DFT results

We ran LAK on r²SCAN geometries on an O atom (neighbours Ga at 1.80 Å (which has 4 O), In at 2.13 Å (5 O), In at 2.15 Å (5 O); 3.21 Å from the defect) at an O vacancy (charge +1; the missing O was bonded to 3 In and 1 Zn; nearest metals Zn at 1.8 Å, In at 2.1 Å, In at 2.2 Å, In at 2.8 Å and Zn at 3.0 Å) in a-InGaZnO (In:Ga:Zn = 5:1:3) (remark: a learned potential made the glass; it may ionize in a larger cell; this form is never the stable one in HSE06) and found that its integrated s spin density within the atom's PAW sphere is 0.007 electrons and its p-projected spin density integrated over the atomic PAW sphere is 0.030 electrons.
When Sb$_{\mathrm{Al}}$ in ordered Sc$_{0.125}$Al$_{0.875}$N (#8) (atomically ordered alloy, substitution at the 2a Wyckoff site, 4 neighbouring N atoms, average site–N distance 1.91 Å) is calculated with G0W0@r²SCAN + r²SCAN relaxation energies (remark: a charge may not be stable; the host's gap may be too narrow; not converged with the cell's size; not checked against measurements), the (+1/+2) defect level above the top of the valence band is 3.17 eV and the (0/+1) defect level above the top of the valence band is 3.16 eV.
When the (Vac$_{\mathrm{N}}$ + Hf$_{\mathrm{Si}}$) complex in β-silicon nitride (charge +1, on the N site with 3 Si at 1.73 Å, atom: Si with 3 N at 1.71 to 1.78 Å, 1.8 Å from the defect) is calculated with r²SCAN ΔSCF (remark: such values missed their lab check; the frozen core may make Si's shifts 10 to 20% too large), the E$_B$(Si 2p) − E$_B$(Si 2p, perfect crystal) is 0.34 eV, the initial-state component of the silicon 2p XPS chemical shift, referenced to the defect-free host is 0.94 eV and the final-state contribution to the Si 2p core-level shift relative to the perfect crystal is -0.60 eV.
When the reaction SiHCl3(g) → SiHCl2* + Cl* (dissociative adsorption) at the two atoms of one dimer (bare Si and bare Si) on Si(001)-2×1 with H background coverage around the reaction site and one C atom just beneath that site (2.36 nm² slab cell) is calculated with transition-state theory on r²SCAN+rVV10 (remark: this method missed its lab check on barriers), the log₁₀ of the rate of crossing the barrier from the gas, per free site, in s⁻¹, at p = 1 Torr and T = 400 °C is 2.3, the log₁₀ of the rate of crossing the barrier from the gas, per free site, in s⁻¹, at p = 1 Torr and T = 600 °C is 2.1, the log₁₀ of the rate of crossing the barrier from the gas, per free site, in s⁻¹, at p = 1 Torr and T = 800 °C is 2.0, the log₁₀ of the rate of crossing the barrier from the gas, per free site, in s⁻¹, at p = 1 Torr and T = 1000 °C is 2.0, the base-10 logarithm of the rate constant (s⁻¹) at 400 °C, with the adsorbed state as the initial state is 10.6 and the base-10 logarithm of the rate constant (s⁻¹) at 600 °C, with the adsorbed state as the initial state is 10.9.
When the reaction Zr* + 4 F* + 2 pyridine(g) → Zr vacancy + ZrF4(py)2(g) (py = pyridine) at a top Zr atom (originally bonded to 6 F) on β-ZrF$_4$ (100) facet (lateral cell area of 1.54 nm²) is calculated with HSE06-D3(BJ)//r²SCAN+rVV10 (remark: not checked against measurements), the energy of the overall reaction per atom removed is 1.08 eV.
We ran DD-PBE0 on N on O's site in amorphous InGaZnO4 (at an O site originally bonded to Ga at 1.83 Å, In at 2.11 Å, In at 2.18 Å, In at 2.27 Å, Fermi level at the conduction band minimum, against ½N2 and ½O2) (remark: a learned potential made the glass; not checked against measurements, and a related check on crystals missed; one site in one model) and found that its energy required to form the defect in charge state +1 is 6.14 eV and its energy required to form the defect in charge state -1 is 3.48 eV.
When the reaction NH2NH* → NHNH* + H* on N/Ti-terminated TiN(100) is calculated with harmonic transition-state theory on r²SCAN+rVV10//rev-vdW-DF2 (remark: the same calculation in rev-vdW-DF2 missed its lab check on barriers), the log10 of the forward rate constant in s⁻¹ at 200 °C is 2.0, the log10 of the forward rate constant in s⁻¹ at 300 °C is 3.8, the log10 of the forward rate constant in s⁻¹ at 400 °C is 5.1 and the 300 °C reverse rate constant per site at unit coverages, log10(k/s⁻¹) is 6.5.
When Sc$_{\mathrm{Si}}$ in alpha-quartz silica (charge 0, spin 1/2, about C1 symmetry, nucleus: Sc with 4 O at 1.89 to 2.11 Å, part of the defect, 2.11 Å from the atom with the most spin) is calculated with r²SCAN on HSE06 geometries (remark: transition-metal guests' couplings missed their lab check; HSE06, which gave the structure, may spread the hole too far), the isotropic ⁴⁵Sc hyperfine coupling constant A$_{iso}$ is -25.8 MHz and the axial ⁴⁵Sc HFC parameter b (A$_∥$ = A$_{iso}$ + 2b) is -0.28 MHz.